Calculated properties

ZnGeAs2 (100) [I-42d]/Ge (100) [Fd-3m] interface, fit 2
functional: r2SCAN+rVV10 with HSE06 band edges
remark: this method missed its lab check
valence band discontinuity ΔE_v (positive if higher in ZnGeAs2): -0.24 eV
conduction band discontinuity ΔE_c (positive if higher in ZnGeAs2): 0.11 eV

F-43m BeTe(110) on Fm-3m CeO2(110)
functional: r2SCAN+rVV10 with HSE06 band edges
valence band discontinuity ΔE_v (positive if higher in BeTe): 2.70 eV
conduction band discontinuity ΔE_c (positive if higher in BeTe): 1.60 eV

NaTlO2 (10-11) [R-3m]/AlN (10-10) [P63mc] interface
functional: r2SCAN+rVV10 with HSE06 band edges
valence band discontinuity ΔE_v (positive if higher in NaTlO2): -0.27 eV
conduction band discontinuity ΔE_c (positive if higher in NaTlO2): -4.09 eV